Calculated properties

DFT-r2SCAN gives the (100) surface of AgInBi (Immm) (8.3 Å film) a work function of 4.13 eV.